With MVS, we obtain for MgLaNi2In2 [P-3m1, No. 164] a computed band-gap energy of 0.00 eV.

Calculations on Sc4AlSiNO8 [P21/c] (on the lattice of Y4AlSiNO8) with HSE06 yield a computed band-gap energy of 5.06 eV.

With PBEsol, we obtain for Ca2NiN2 [C2/m, No. 12] (+1% uniaxial strain along [010], other dimensions held) a computed band-gap energy of 0.00 eV.

With HSE06, we obtain for Zn7Cu [Fmmm, No. 69] (-3% biaxial strain in the (010) plane) a computed band-gap energy of 0.00 eV.